Compound; Space group; System; Theory; Result
Pb5Zr5O14; #1; -; r2SCAN+U+rVV10; formation energy -2.68 eV per atom
LiSc8In23; #123; -; DFT-r2SCAN; formation energy -0.42 eV per atom
Ca4LaTe5; #166; -; r2SCAN+rVV10; formation energy -1.89 eV per atom
ScZr2Bi; I-4; -; DFT-r2SCAN; formation energy -0.39 eV per atom
Ba3ZnO4; #167; -; the study of doping limits (r2SCAN, against HSE06's band edges); p-type doping limit above the valence-band top 0.52 eV
MnPd3Cu4; #229; -; DFT-r2SCAN; "shear modulus 36 GPa; Young's modulus 100 GPa"
Ag2InAlSe4; I-4; -; r2SCAN+rVV10; "density 5.40 g/cm³; energy above competing phases 1 meV/atom; cohesive energy 3.55 eV/atom"
C6H4B2N2SeCl6; C2/c; Se on Cl's site; the study of a defect (r2SCAN+rVV10, against HSE06's band edges); defect's formation energy in mid-gap, under the growth that favours it 1.90 eV